LDA predicts that Ga₂Mo₂Ti(101) surface (P4/mbm) (9.1 Å film) (remark: doubtful: the cells may differ in a second way, such as a distortion that only some of them made, so their differences needn't come from the stated change) has a near-Fermi-level density of states (DOS, window half-width ≈ 0.2 eV) of 0.681 states/eV per atom.

PBEsol gives the (100) surface of Mg2IrZn2 (C2/c) (9.1 Å film) a near-Fermi-level density of states (DOS, window half-width ≈ 0.2 eV) of 0.432 states/eV per atom.